Calculated properties

Within HSE06+rVV10 on r2SCAN+rVV10 geometries, single Hf atom on freestanding pristine monolayer MoTe$_2$ in the 1H phase (where it lands, in a periodic sheet of 63 atoms) is found to have an ε$_{HOMO}$ relative to E$_{vac}$ on the atom's side of -4.37 eV and an E$_{LUMO}$ − E$_{vac}$ (atom side) of -3.59 eV.
fluorine interstitial (F_i) in a-In-Ga-Zn-O with In:Ga:Zn = 2:1:3 (mean over sites, Fermi level at the conduction band minimum, against ½F2) was studied in DD-PBE0 (remark: a learned potential made the glass; not checked against measurements), where its formation energy of the defect in the -1 charge state equals -3.31 eV.
gaseous InH2(NMe3) (name: dihydrido(trimethylamine)indium) was studied in B2GP-PLYP-D3(BJ)//ωB97X-D3(BJ) (remark: not checked against measurements), where its vertical ionization potential equals 6.33 eV, its adiabatic ionisation energy equals 5.34 eV, its EA_v equals 0.26 eV, its EA_adiab equals 0.82 eV and its vertical photodetachment energy of the anion equals 1.26 eV.
the (221)[1-10] symmetric tilt grain boundary in β-Sn was studied in DFT-r2SCAN (remark: not checked against measurements; r2SCAN puts another bulk phase lower; the work of separation may be too high; the boundary is a wide layer), where its interfacial work of separation equals 0.80 J/m2.
an intermediate in the gas-phase exchange of ligands between NbBr$_5$ and BH$_3$ to give NbHBr$_4$ and BH$_2$Br (singlet, with both the old and the new bonds) was studied in ωB97X-D3(BJ), where its ΔS with respect to the free reactants at 298 K and 1 bar equals -146.9 J/(mol K), its r(Nb–B) for the extra bond linking the two reactants equals 2.74 Å, its Mayer bond order (MBO) of the additional Nb–B bond linking the reactants equals 0.22 and its net charge of the first reactant fragment from Hirshfeld population analysis equals 0.23 e.
the gas-phase reaction B(OMe)3 + H2S → B(OMe)2(SH) + MeOH was studied in CCSD(T)//PBE0-D3(BJ) (remark: not checked against measurements; the barrier from the reactants' complex may be much higher), where its ΔH‡ (298 K), one step, relative to separated reactants equals 121.4 kJ/mol.
The reaction PH2C(CH3)3(g) → PHC(CH3)3* + H* (dissociative adsorption) at neighbouring atoms of two dimers in one row (bare Si and bare Si) on clean Si(001)-(2×1) surface (2.36 nm² cell) was studied in r2SCAN+rVV10 (remark: the path was followed in a higher electronic state), where its product-state bond length of the newly formed P–Si bond equals 2.26 Å and its product-state bond length of the newly formed H–Si bond equals 1.49 Å.
Ti in place of one Si atom 0.6 Å below the Si-terminated hexagonal MoSi2(10-11) surface was studied in r2SCAN+rVV10 on rescaled rev-vdW-DF2 geometries (remark: the same calculation in rev-vdW-DF2 missed its lab check on pure metals), where its energy to replace one silicon atom with titanium using the elemental solids as reservoirs equals -0.08 eV and its energy change on moving the impurity to this site from an equivalent site 4.5 Å below the surface equals -0.59 eV.
Within r2SCAN+rVV10, monoclinic (P21/c) ZrO$_2$ with Y on 6.25% and Ce on 3.12% of cation sites and compensating vacancies on 1.56% of O sites (stress-free, one quasi-random Zr29Y2CeO63 cell) is found to have a monoclinic cell angle of 98.7 deg and a volume per cation of 35.51 Å³.
the NiAl(110) slab with one Si atom substituted at the Al site 2.1 Å below its Al/Ni-terminated surface was studied in BEEF-vdW on rescaled rev-vdW-DF2 geometries (remark: the same calculation in rev-vdW-DF2 missed its lab check on pure metals), where its energy to replace one aluminum atom with silicon using the elemental solids as reservoirs equals 0.27 eV and its energy change on moving the impurity to this site from an equivalent site 4.2 Å below the surface equals -0.15 eV.
the Ta(NH)F$_5$*-to-Ta(HF)NF$_4$* step on an ε-TaN(10$\bar{1}$1) slab terminated by N atoms was studied in RPBE//rev-vdW-DF2 (remark: a lower path, on which other bonds change too, may exist; the barrier may be far too high, as the path may not begin at the reactant's lowest pose; only an estimate, as no saddle converged), where its barrier height from the adsorbed reactant to the transition state equals 1.78 eV.
As(NMe2)3 adsorbed on hydroxylated α-Al2O3(0001), with 15.3 bridging OH per nm² (coverage 0.73 per nm², intact) was studied in r2SCAN+rVV10 (remark: not checked against measurements), where its energy of adsorption, negative when adsorption is favorable equals -0.85 eV.
An O atom (bonded to 2 Si at 1.63 Å with an angle of 130°; 0.1 Å into the amorphous HfO2 from the interface) in a stack of bilayer of a-HfO$_2$ on top of a-SiO$_2$ was studied in r2SCAN ΔSCF on HSE06 geometries (remark: atoms' shifts narrowly missed their lab check; one small model of the interface), where its O 1s core-level shift with respect to the mean binding energy in the a-HfO$_2$ interior equals 1.49 eV.
Within transition-state theory with Eckart tunneling on ωB97M-V//ωB97X-D3(BJ), the gas-phase ligand-exchange reaction GeCl$_4$ + AlI$_3$ → GeCl$_3$I + AlClI$_2$ (remark: not checked against measurements) is found to have a high-pressure-limit log₁₀(reaction efficiency per collision) at 100 °C of -10.8, a high-pressure-limit log₁₀(reaction efficiency per collision) at 200 °C of -9.7, a high-pressure-limit log₁₀(reaction efficiency per collision) at 300 °C of -9.0 and a high-pressure-limit log₁₀(reaction efficiency per collision) at 400 °C of -8.5.
Within DLPNO-CCSD(T)/CBS//B3LYP-D4 plus ωB97M-V/SMD solvation, the reaction of Si(OH)$_3$-OH with NH$_3$ in water that breaks the Si-O bond (3 further explicit waters, etchant at 1 mol/L, associative path) (remark: this method missed its lab check; the change with temperature is unreliable) is found to have a log10 k (Eyring, per bond, k in s⁻¹, 80 °C, 1 M etchant) of -6.6.
As at the Ga position in GaP was studied in DFT-r2SCAN, where its d$_{NN}$(As–P) at q = 0 equals 2.43 Å, its displacement of As from the lattice site in charge state 0 equals 0.17 Å, its d$_{NN}$(As–P) at q = -1 equals 2.41 Å and its displacement of As from the lattice site in charge state -1 equals 0.77 Å.
Within DFT-HSE06, a Li interstitial in ZnO (in the lowest form on its migration path) (remark: a rival form or path lies close; not checked against measurements) is found to have a lowest of the three principal elastic dipole components, charge +1, Fermi level pinned to the VBM (positive = lattice dilation) of 4.8 eV, an intermediate principal value of the elastic dipole tensor (positive = expansive) for charge state +1, Fermi level at the VBM of 5.8 eV and a maximum eigenvalue of the elastic dipole tensor P$_{ij}$ for q = +1 and E$_F$ = E$_{VBM}$ (positive = expansive) of 5.8 eV.
Within RPBE//r2SCAN+rVV10, initially bare Pt(111), after adsorbing 7.5 I per nm² (0.80 nm² cell) (remark: a rebuilt layer, which a real surface needn't reach; r2SCAN+rVV10 missed its lab check on level shifts; r2SCAN+rVV10's magnetism here may be an artefact) is found to have a vacuum level relative to the Fermi level of 4.83 eV and a Δφ vs. the unmodified surface of -0.67 eV.
Within HSE06//r2SCAN+rVV10, the removal of one surface atom as H2O(g) on OH-terminated MgO(111) (initial bridging hydroxyl density 13.1 nm⁻²) with HF adsorbed at a coverage of 4.4 nm⁻² (0.92 nm² cell) (remark: not checked against measurements; a rebuilt layer, which a real surface needn't reach; an upper bound) is found to have a lowest removal energy found among the sites, with any ligands supplied by the surface of 0.67 eV.
Within transition-state theory on optB88-vdW//r2SCAN+rVV10, the reaction SiMe(NMe2)3 → C7H20N3Si* + H* (by C-H scission, on the surface's metal atoms; SiMe(NMe2)3 = tris(dimethylamino)(methyl)silane) on bare TiN(100) surface (1.16 nm² cell, gas at 10 Pa) (remark: r2SCAN+rVV10 missed its lab check on sticking probabilities; assumes that the H is carried off) is found to have a log10(net TOF / s⁻¹) at 150 °C, without competing reactions of -8.8, a log10(net TOF / s⁻¹) at 250 °C, without competing reactions of -8.0, a log10(net TOF / s⁻¹) at 350 °C, without competing reactions of -7.4 and a log10(net TOF / s⁻¹) at 450 °C, without competing reactions of -7.0.
Within DFT-r2SCAN, an isolated 4.93 nm thick (0001) slab of MoP (space group #187) (31 atomic layers, both faces Mo-terminated) is found to have an electronic density of states at the Fermi energy, N(E$_F$) of 0.430 states/(eV atom).
The reaction Ru(EtCp)* + H2 → RuH* + EtCpH on O-Ru(EtCp)* on amorphous Ta$_2$O$_5$ (4.7 OH nm⁻²) formed from Ru(EtCp)2 and O-H* by EtCpH elimination (1.27 nm² cell) was studied in optB88-vdW//r2SCAN+rVV10 (remark: not checked against measurements; one patch of a glass that a learned potential made; other bonds change too; the slab has a lower form), where its ΔE$_{rxn}$ (separated reactants → adsorbed products) equals 0.31 eV.
One H2 molecule in BPSG (Si$_{28}$B$_6$P$_4$O$_{75}$ model, Si:B:P = 14:3:2) (at one cell's bottleneck, in a ring of 7 Si, 1 B, 3 P and 11 O atoms, centred 2.42 Å from the nearest atom of the undisturbed glass, closest contact H to O 2.25 Å) was studied in r2SCAN on r2SCAN+rVV10 geometries (remark: not checked against measurements; the glass is a bond-switching model), where its activation energy for permeation, from the gas phase to the top of the easiest path through the glass equals 0.21 eV and its diffusion activation energy E$_D$ (maximum along the most favourable pathway through the glass, measured from the most stable site) equals 0.28 eV.
Within PW6B95-D3(BJ)//ωB97X-D3(BJ), the gas-phase ligand-exchange reaction WF$_6$ + Al(C$_2$H$_5$)$_3$ → W(C$_2$H$_5$)F$_5$ + Al(C$_2$H$_5$)$_2$F (remark: not checked against measurements) is found to have an enthalpy change of the reaction at 298 K of -52.3 kJ/mol.